{"compound": "alpha-Al2O3", "space_group": "R-3c", "system": "Mn on Al's site, charge 0, spin 2, about C1 symmetry, nucleus: O with 3 Al at 1.83 to 1.96 Å and 1 Mn at 2.08 Å, 2.08 Å from the atom with the most spin", "method": "PBEsol on HSE06 geometries", "¹⁷O Fermi contact term [MHz]": -11.0, "anisotropic part b of the ¹⁷O hyperfine interaction (A∥ = a_iso + 2b) [MHz]": -2.04, "¹⁷O C_Q [MHz]": 2.12, "local spin population from Voronoi analysis [electrons]": 0.065}
{"compound": "H atom on hexafluoroacetylacetonate-precovered Ir(111), 1.9 hfac per nm²", "system": "1.61 nm² cell, hfac: hexafluoroacetylacetonate", "method": "optB88-vdW//rev-vdW-DF2", "remark": "the same calculation in rev-vdW-DF2 missed its lab check on clean surfaces; the clean surface's cell may differ in width", "change in E_ads with respect to the pristine surface (positive = less strongly bound) [eV]": 0.03}
{"compound": "H2PO4⁻-assisted Si–O hydrolysis step in the aqueous etching of SiO2 (modeled by the SiF3-OSiH3 cluster)", "system": "plus 3 explicit H2O, etchant conc. 1 M, proceeding associatively", "method": "r2SCAN-D4/SMD//B3LYP-D4", "remark": "this method missed its lab check; another of the molecules may react from a side branch more easily", "activation free energy at 25 °C (largest rise from the reactants or any earlier minimum) [kJ mol⁻¹]": 45.6, "lg(k/s⁻¹) per bond from Eyring theory at 25 °C and c(etchant) = 1 mol/L": 4.8}
{"compound": "a single Mn adatom on Cu(110) under 3% of biaxial compression", "method": "r2SCAN+rVV10", "nearest-neighbour distance to Cu at the preferred adsorption site [Å]": 2.54, "height above the topmost atom of the clean surface at the most stable adsorption site [Å]": 1.36, "Bader charge q in the most favorable site [e]": 0.57, "adatom spin moment magnitude (Hirshfeld) at the preferred adsorption site [Bohr magnetons]": 4.69}
{"compound": "amorphous indium-zinc oxide (1:2 In:Zn)", "system": "Zn atom (bonded to 5 O; 3.60 Å from the defect) at interstitial H (charge -1; as H on metal; nearest metals Zn at 1.6 Å, In at 2.2 Å, Zn at 2.4 Å, Zn at 3.1 Å and In at 3.3 Å)", "method": "r2SCAN meta-GGA", "remark": "such values missed their lab check; a learned potential made the glass; usually not the lowest form at this charge", "⁶⁷Zn quadrupole coupling constant (C_Q) [MHz]": 12.5, "η (EFG)": 0.72}
{"compound": "Sb at the Σ7 [-111] symmetric tilt boundary with a (321) boundary plane in bcc Mo", "system": "Mo substitutional site, 0.8 Å off the boundary plane, 1 solute/0.93 nm²", "method": "r2SCAN meta-GGA", "remark": "this method missed its lab check", "impurity segregation energy with respect to the substitutional position in bulk Mo (negative = attractive) [eV]": -0.78}
{"compound": "4H-SiC", "space_group": "P63mc", "system": "Mo_i, 4H polytype, charge +1, spin 1/2, about C3v symmetry, nucleus: Si with 4 C at 1.86 to 1.89 Å, 4.91 Å from the atom with the most spin, mean of 3 alike", "method": "r2SCAN on HSE06 geometries", "local spin population from Voronoi analysis [electrons]": 0.002}
{"compound": "GeS2 with an amorphous structure", "system": "reaction S-S + NH3 → S-NH2 + H-S of one molecule with one S-S bond, at one 2.05 Å bond picked for a low transition state and for a low product, with the attacked S bonded to 1 S and 1 Ge, and the leaving S to 1 S and 1 Ge at an angle of 104° to the bond, at the transition state", "method": "r2SCAN+rVV10", "remark": "a learned potential made the glass; other bonds change too", "attacked-S Bader charge [e]": -0.21, "Bader charge on the leaving S atom [e]": -0.03, "Bader charge of the molecule-derived N [e]": -1.32, "QTAIM charge of the transferred H atom [e]": 0.08}
{"compound": "MoOBr4* dissociation to MoBr4* and O* on Mo/Si-terminated t-MoSi2(110)", "method": "harmonic transition-state theory on optB88-vdW//rev-vdW-DF2", "remark": "the same calculation in rev-vdW-DF2 missed its lab check on barriers", "lg(k_fwd/s⁻¹) at 200 °C": 5.3, "lg(k_fwd/s⁻¹) at 300 °C": 6.6, "lg(k_fwd/s⁻¹) at 400 °C": 7.5, "log10 of the reverse rate constant in s⁻¹ at 300 °C, per site at unit coverages": 0.7, "base-10 logarithm of the reactive sticking coefficient at 300 °C": 0.0}
{"compound": "beta-Ga2O3", "space_group": "C2/m", "system": "As_Ga, gallium site having 4 oxygen neighbours, mean distance 1.84 Å, excess of spin-up over spin-down worth 0 μB at charge +2 and 1 μB at charge +1", "method": "DD-r2SCAN", "remark": "one charge is never the lowest (negative U); the host also self-traps holes; from an extrapolated curve; such barriers missed their lab check, and real ones can be far lower", "Marcus barrier height for hole trapping at the defect with charge +1 [eV]": 0.49}
{"compound": "amorphous In-Ga-Zn oxide (In:Ga:Zn = 3:2:1)", "system": "Zn atom (bonded to 4 O; 2.09 Å from the defect) at an O vacancy (charge 0; the missing O was bonded to 1 In, 1 Ga and 1 Zn; nearest metals Zn at 2.1 Å, In at 2.3 Å, Ga at 2.5 Å, Ga at 2.6 Å and Zn at 3.2 Å)", "method": "LAK on r2SCAN geometries", "remark": "such values missed their lab check; a learned potential made the glass", "⁶⁷Zn quadrupole coupling constant (C_Q) [MHz]": 32.1}
{"compound": "α-cristobalite SiO2(101) surface with a single-silanol density of 4.9 nm⁻²", "system": "reaction O-Sb(NMe2)2* + H2O + H2O → O-Sb(NMe2)(OH)* + HNMe2 + H2O (co-reactant's ligand exchange; following O-H* + Sb(NMe2)3 → O-Sb(NMe2)2* + HNMe2; the grafted Sb is bonded to one O of the surface), 1.63 nm² surface cell", "method": "r2SCAN+rVV10", "remark": "this method missed its lab check on barriers", "surface reaction barrier from the adsorbed reactant, E_act [eV]": 0.43, "transition-state energy relative to the separated reactants [eV]": -0.75, "reverse barrier from the adsorbed products [eV]": 0.41, "effective energy barrier including the desorption step (largest climb from any state to any later state) [eV]": 1.00}
{"compound": "amorphous indium-zinc oxide (1:5 In:Zn)", "system": "O atom (bonded to 3 Zn at 1.93 to 1.96 Å), melt-quench model no. 4, without defects", "method": "HSE06 on r2SCAN geometries", "remark": "such values missed their lab check; a learned potential made the glass; the sign means little, as η is near 1", "¹⁷O quadrupole coupling constant (C_Q) [MHz]": 4.48}
{"compound": "hydroxyl-terminated wurtzite ZnO(0001) with bridging OH at a surface density of 5.6 nm⁻²", "system": "C atom (bonded to 3 H and N; C-N 1.47 Å; one of 2 alike) of intact adsorbed HfCp(NMe2)3, surface concentration Γ = 0.92 nm⁻²", "method": "HSE06 ΔSCF on r2SCAN+rVV10 geometries", "remark": "its lab check passed, but had no case like this; the slab has an unscreened polarization field; partly dissociated, with a bond stretched by over 18%; the slab's own field lowers the top's lines by roughly 0.2 eV against the substrate's; a bond of the surface opens", "E_B(C 1s) (adsorbate-free surface E_vac = 0, calibrated to one experimental line) [eV]": 288.19}
{"compound": "a CuInP2S6-type monolayer of CuInP2Se6", "system": "at -2% biaxial strain, relaxed from a polar start, dipole pointing up", "method": "r2SCAN+rVV10", "remark": "this method missed its lab check", "signed offset of the mobile cation above the layer's midplane [Å]": 1.257}
{"compound": "amorphous indium-gallium oxide (2:1 In:Ga)", "system": "In atom (with a share of the trapped electrons; neighbours O at 2.17, 2.23, 2.23 and 2.28 Å; nearest metal In at 3.07 Å; 5.59 Å from the defect) at interstitial H (charge -1; as a hydroxyl; nearest metals In at 2.6 Å, In at 2.6 Å, Ga at 2.8 Å, Ga at 2.9 Å and In at 2.9 Å)", "method": "LAK on r2SCAN geometries", "remark": "such values missed their lab check, which had only other elements; a learned potential made the glass; it may ionize in a larger cell; metals trap two of the electrons, and in HSE06 such forms are almost never as stable as charge +1; includes a lasting rearrangement of the glass", "¹¹⁵In quadrupole coupling C_Q (eQV_zz/h) [MHz]": 70, "η (EFG)": 0.53}